1. the gas-phase protolysis Sn(CH3O)2(CH3)2 + CH3OH → Sn(CH3O)3(CH3) + CH4: r2SCAN-D4//ωB97X-D3(BJ) (remark: the same calculation in ωB97M-V missed its lab check on activation energies) enthalpic barrier at 298 K from infinitely separated reactants along the singlet reaction path 95.3 kJ mol⁻¹
2. w-AlN, Sc_Al–Ca_Al complex, charge 0, spin 1/2, about C1 symmetry, nucleus: N with 4 Al at 1.86 to 1.90 Å, 2.79 Å from the atom with the most spin: r2SCAN on HSE06 geometries (remark: in a test radical the isotropic part was over 25% off the all-electron value) isotropic ¹⁴N hfcc 4.50 MHz, axial part b of the ¹⁴N hyperfine interaction (A∥ = a_iso + 2b) 3.42 MHz
3. Pt(111)/amorphous ZrO₂/Pt(111) stack, O atom (bonded to 3 Zr at 2.02 to 2.52 Å; 4.4 Å into the amorphous ZrO2 from the electrode's outer plane) in a stack: r2SCAN ΔSCF (remark: atoms' shifts narrowly missed their lab check; one small model of the interface; the oxide's binding energies are probably too high) O 1s core-electron binding energy (CEBE) from the Fermi level, with one-line calibration to experiment 528.82 eV
4. monoclinic HfO2 in P21/c, Nb on Hf's site next to Zr on Hf's site, charge -1, spin 1, about C1 symmetry, nucleus: Zr with 7 O at 1.99 to 2.28 Å, part of the defect, 3.92 Å from the atom with the most spin: DD-PBE0 on HSE06 geometries Voronoi atomic spin population ρ 0.021 electrons
5. ordered In₀.₂₅Al₀.₇₅As in P4̄3m, cubic, point defect Si_Al, chemically ordered alloy: r2SCAN with HSE06 band edges (remark: this method missed its lab check on levels) E_ZPL (hole capture, initial charge -1) 1.97 eV, relaxation energy for hole capture in charge state -1 1.16 eV, mean phonon energy Eph for capture of a hole by the -1 charge state 18 meV, lower bound on the Huang–Rhys factor S for hole capture in charge state -1 63.7, classical NMP hole-capture barrier (initial charge state -1) 0.14 eV, photoluminescence linewidth at 300 K for recombination of a valence-band hole with the defect in charge state -1 0.59 eV
6. fluorinated wurtzite ZnO(10-10), with 11.9 F per nm², Cl atom (bonded to Hf; Cl-Hf 2.33 Å) of intact adsorbed HfCl4, coverage 0.75 per nm²: r2SCAN+rVV10 (remark: the surface is metastable, as it has a lower form; at best metastable, as a reacted form is lower; a bond of the surface opens) perpendicular height above the outermost heavy atom of the adsorbate-free substrate 2.6 Å
7. Co in Fm3̄m, cubic, solute Si on the (111) surface, unreconstructed vicinal (332) surface, close-packed B-type steps (triangular microfacet), terrace width 11.3 Å, one Si per 7.3 Å of step length, relative to Si substituting for a surface Co atom at the terrace center: DFT-PBEsol (remark: not checked against measurements) site energy of the solute embedded in the step edge in place of one cobalt atom -0.10 eV, site energy for substitution of a top-layer Co atom at the foot of the step 0.45 eV, energy of the adatom site at the step, with the extra Co atom at its bulk chemical potential 0.49 eV, site energy as a terrace adatom (extra Co atom referenced to the bulk) 1.43 eV
8. (101)-oriented SiO₂ in the alpha-cristobalite phase with 4.9 surface F atoms per nm², etch step (*O)3SiF + H(g) → (*O)2SiHF + *O• (H• breaking the Si-O back bond, from the Si side), lateral cell size: 1.63 nm²: HSE06-D3(BJ)//r2SCAN+rVV10 (remark: this method missed its lab check on barriers; a lower path may exist; semilocal DFT tends to lower or remove radicals' barriers; the saddle may be that of another motion) ΔE‡ relative to the adsorbed reactants 1.93 eV, overall activation barrier ΔE‡ (largest uphill difference between any state and a subsequent one) 1.93 eV
9. Sc₂O₃ glass, one He atom, at one cell's bottleneck, in a ring of 3 Sc and 3 O atoms, centred 1.82 Å from the nearest atom of the undisturbed glass, closest contact He to O 2.01 Å: r2SCAN on r2SCAN+rVV10 geometries (remark: not checked against measurements; a learned potential made the glass) activation energy for permeation, from the gas phase to the top of the easiest path through the glass 1.74 eV, activation energy for diffusion, from the most stable site to the top of the easiest path through the glass 1.07 eV
10. cubic Y2O3 in Ia-3, Si on Y's site next to Si on Y's site, charge +2, C1 symmetry, local vibrational mode: the 5th highest of 8: DFT (r2SCAN) (remark: its lab check passed, but had no case like this) harmonic frequency shift Δω of the defect with a ³⁰Si–³⁰Si pair relative to ²⁸Si–²⁸Si -10.6 1/cm, harmonic isotopic shift on replacing ¹⁶O with ¹⁸O at a site 1.69 Å from the defect's Si -14.7 1/cm
11. interfacial N dangling bond backed by two Si and one Ga, with F added, in Si₃N₄ on the polar faces of Al₀.₂₅Ga₀.₇₅N, 1.3 Å on the a-Si₃N₄ side of interface 1, Al₀.₂₅Ga₀.₇₅N(0001) metal face: hybrid DFT (HSE06) (remark: one site in one model; the site was built around H, so may be tight; a lower structure may be missing; the passivant doesn't stay bonded at the defect; the defect moves or rebonds away from this site; not checked against measurements) energy gained by binding F, relative to interstitial F 4.7 Å into a-Si₃N₄, for EF at the centre of the Al₀.₂₅Ga₀.₇₅N gap -0.26 eV, F binding energy (positive if bound) relative to interstitial F 4.7 Å into amorphous Si₃N₄, Fermi level at the CBM of Al₀.₂₅Ga₀.₇₅N -0.26 eV
12. gaseous ZrCp(NH2), name: amido(cyclopentadienyl)zirconium: binary-encounter-Bethe (BEB) theory on G0W0 levels//ωB97X-D3(BJ) (remark: not checked against measurements) total electron impact ionisation cross-section at 50 eV 21.3 Å², total electron impact ionisation cross-section at 70 eV 21.9 Å², total electron impact ionisation cross-section at 100 eV 20.8 Å², total electron impact ionisation cross-section at 200 eV 16.1 Å², total electron impact ionisation cross-section at 500 eV 9.31 Å², total electron impact ionisation cross-section at 1000 eV 5.61 Å²
13. amorphous InGaZnO_x (In/Ga/Zn molar ratio 4/1/1), 13 O atoms (those within 4 Å of the defect) at an O vacancy holding one H (charge +1; as H on metal; the missing O was bonded to 3 In; nearest metals In at 2.1 Å, In at 2.2 Å, In at 2.9 Å, In at 3.7 Å and In at 3.7 Å): DFT (r2SCAN) (remark: not checked against measurements; a learned potential made the glass; without the cell's charged background, about 0.2 eV higher per unit of positive charge) mean initial-state ΔEB(O 1s) relative to the same atoms with no defect 0.12 eV
14. α-Al₂O₃(0001) hydroxylated to 5.1 terminal OH/nm² and 5.1 bridging OH/nm², reaction O-H* + GaMe3 → O-GaMe2* + CH4 (first ligand exchange), computational cell spanning 1.37 nm^2: r2SCAN+rVV10 E_HOMO − E_vac of the slab after the reaction step with any gaseous product removed -6.56 eV, energy of the slab's lowest unoccupied state relative to the vacuum level after reaction and removal of any gas-phase product -1.44 eV, shift in the cell's dipole toward the vacuum after the step and purge of any gaseous product, referenced to the pre-step surface 0.70 e Å
15. a single Fe adatom on Ru(10-10): RPBE (remark: the same calculation in r2SCAN+rVV10 missed its lab check on barriers; the slab's magnetism may be an artefact) Ed (hopping, easiest direction) 0.259 eV, activation energy for adatom hopping in the second easiest direction 0.948 eV
16. the reaction SiH2CH3* → SiHCH3* + H* on Mo/Si-terminated tetragonal MoSi2(110): rev-vdW-DF2 transition-state Si–H bond length for the bond being broken 2.77 Å, magnitude of the imaginary frequency at the transition state in the rigid-slab approximation 36 1/cm, net atomic Bader charges summed over the adsorbate in the transition state -0.39 e, ZPVE correction to the forward barrier height -0.07 eV
17. clean (111) surface of copper, Cd atom (in CH3Cd; bonded to C, and to 3 Cu of the surface) of reacted CdMe2 (split into CH3Cd (on Cu) and CH3 (on Cu)), coverage 1.14 × 10¹⁴ cm⁻²: RPBE ΔSCF on r2SCAN+rVV10 geometries (remark: not checked against measurements; other products may be lower) core-level Cd 3d5/2 binding-energy shift (relative to Cd bonded to 2 C in gaseous CdMe2, after adding the adsorbate-free surface's work function) -2.34 eV
18. short-circuited VN(111)/GaN(0001)/VN(111) capacitor with a wurtzite film and N-terminated electrodes, 8 cation monolayers, single-domain state, abrupt contacts to rs-VN strained onto the film: LDA on r2SCAN+rVV10 geometries (remark: not checked against measurements; an electrode reconstructed; sensitive to spin) out-of-plane internal field E_int in the film (positive if parallel to the polarization) 1.3 MV/cm
19. CdI2-type HfS₂, point defect Coᵢ: r2SCAN+rVV10 (remark: a lower state may be missing) unpaired electron count at charge +2 3, unpaired electron count at charge +1 2, unpaired electron count at charge -1 0.0, m_loc(Co), q = +2, PAW-sphere projection 2.49 Bohr magnetons, m_loc(Co), q = +1, PAW-sphere projection 1.89 Bohr magnetons
20. cubic diamond (C), Ge_C–Be_C complex, lowest-energy structure taken separately for each charge: DFT (r2SCAN) (0/1-) acceptor level above the valence band 3.07 eV, pressure coefficient of the (0/-1) charge transition level with respect to the valence band edge 13 meV/GPa, ∂(E_CBM − ε(0/-1))/∂P -8 meV/GPa
21. Re_1 on Ta(110): transition-state theory on r2SCAN+rVV10 (remark: this method missed its lab check on barriers) single-path hopping rate in the most favourable direction at 25 °C 0.0019 s⁻¹, single-path hopping rate in the most favourable direction at 100 °C 2.0 s⁻¹, single-path hopping rate in the most favourable direction at 250 °C 5400 s⁻¹, single-path hopping rate in the most favourable direction at 400 °C 440000 s⁻¹
22. Co(CH₂CHCH₂)(CO)₃* dissociation to Co(CH₂CHCH₂)(CO)₂* and CO* on the Si-terminated CoSi₂(111) surface at a precoverage of 6.1 Co nm⁻², periodic surface cell of 1.49 square nanometres: optB88-vdW//rev-vdW-DF2 (remark: the same calculation in rev-vdW-DF2 missed its lab check on clean surfaces' barriers; a bond is so stretched that an adsorbate may be little more than its pieces; the barrier may be far too high, as the path may not begin at the reactant's lowest pose) forward barrier Ea,fwd, referenced to the adsorbed reactant 0.58 eV
23. GaSb (F-43m) with Si on 3.12% of the Ga sites (5.5×10²⁰ cm⁻³), periodic array of neutral dopants, at the undoped r2SCAN+rVV10 lattice, no spin-orbit coupling: DFT (r2SCAN) (remark: not checked against measurements; the sampled k-points may miss some valleys) electron Fermi energy referenced to the conduction band edge 0.510 eV
24. 4H-SiC, N_C–Mg_Si complex, 4H polytype, charge -1, on the Si site with 4 C at 1.88 to 1.89 Å and the C site with 4 Si at 1.88 to 1.90 Å, atom: Mg with 3 C at 2.07 to 2.09 Å and 1 N at 2.09 Å, part of the defect: HSE06 ΔSCF on r2SCAN geometries (remark: such values missed their lab check, which had only other elements; the frozen core may make Mg's shifts 10 to 20% too large) Mg 2p BE shift referenced to the magnesium-on-silicon defect with charge -2 1.00 eV
25. gaseous BCl2(iPr-amd), name: dichloro(N,N'-diisopropylacetamidinato)borane: ωB97M-V without VV10//ωB97X-D3(BJ) (remark: not checked against measurements) mean static electronic polarizability ⟨α⟩ 22.9 Å3
26. (0001)-oriented hexagonal La₂O₃ with a hydroxylated surface carrying 10.0 OH sites per nm², F atom (bonded to La of the surface; accepting 2 H bonds from O) of reacted ClF3 (split into ClF2 (on La) and F (on La)), coverage 0.83 × 10¹⁴ cm⁻²: HSE06 ΔSCF on r2SCAN+rVV10 geometries (remark: its lab check passed, but had no case like this; one of several forms of this termination; the surface is metastable, as it has a lower form; other products may be lower; a little less sure, as it converged slowly) F 1s binding energy (referenced to the vacuum level of the adsorbate-free surface, calibrated to one measured line) 687.15 eV
27. Al₃Sc in Pm3̄m, cubic, added Sc atom, having replaced one Al by kick-out, that Al pushed off its site: DFT (r2SCAN) defect relaxation volume (216-site supercell) 37.8 Å3, distance from the point-defect atom to the closest aluminum atom 2.81 Å
28. the aqueous cleavage of the Si-O bond of SiF3-OAl(OH)3⁻ (a cluster model of a silicate of Al) by acid hydrolysis with H3O⁺, 3 further explicit waters, etchant at 1 mol/L, associative path: r2SCAN-D4/SMD//B3LYP-D4 (remark: this method missed its lab check; includes the metal's uptake of water; the metal may hold too few waters; forms with a further bridge, which can be much lower, were left out) ΔGPC relative to isolated reactants (T = 25 °C) 1.8 kJ mol⁻¹
29. clean (110) surface of molybdenum, band of the bend of CH bonded to two C and Co (the 2nd highest in wavenumber of 6 such; one mode per cell) at the reacting site after the step CoCp(CO)2 → Co(C5H5)(CO)* + CO*, slab model with a cell area of 1.1 nm²: DFT-PBEsol (remark: not checked against measurements; the product may have lower forms) IIR per cell (E ⊥ surface) 0.0 km/mol
30. interstitial Co in amorphous AlN, defect charge +1, EF at mid-gap, mean over cells (lowest-energy site in each): r2SCAN+rVV10 on r2SCAN geometries (remark: not checked against measurements; a learned potential made the glass) solution energy with respect to elemental bulk Co 1.46 eV, solution energy relative to a free Co atom -3.43 eV
31. Zn/Sn co-substituted wurtzite GaN with cation-site fractions of 25% Zn and 25% Sn, 0 GPa, Ga₂₄Zn₁₂Sn₁₂N₄₈ quasirandom supercell, single configuration: hybrid DFT (HSE06) (remark: this method missed its lab check) calculated VBM–CBM gap (counting any defect levels) 1.25 eV
32. RhAl in Pm3̄m, cubic, vacancy-mediated silver diffusion, Rh sublattice, paired with V_Rh, rich limits at the elemental references or the onset of spontaneous vacancy formation, other compounds not considered: PBEsol on r2SCAN geometries (remark: the same calculation in r2SCAN missed its lab check; an upper bound; diffusion in real samples may be far faster) diffusion activation energy at the equilibrium vacancy concentration under Rh-rich conditions 5.23 eV, diffusion activation energy at the equilibrium vacancy concentration under Al-rich conditions 3.29 eV